DFT (r2SCAN) predicts that Cd2SiAs4 (space group Pnma, orthorhombic) has a magnetic moment per atom of 0.0 μB per atom. r²SCAN+rVV10 predicts that SmPO4 (space group P6422) (remark: 4f moments left out) has a magnetic moment per atom of 0.0 μB per atom.